Calculated properties

## InBSb2 (P3m1), (11-20) surface, 4.0 Å film
HSE results
remark: doubtful: this k-mesh is coarse for a metal
electron affinity χ: 4.05 eV